Formula	Symmetry	Functional	Remark	Formation energy referenced to the I$\bar{4}$2m phases of CsNa$_2$TaS$_4$ and CsLi$_2$TaS$_4$ [meV/atom]
CsNaLiTaS4	I-4	PBEsol+SOC	doubtful: it includes the strain energy of another functional's geometry	-8.848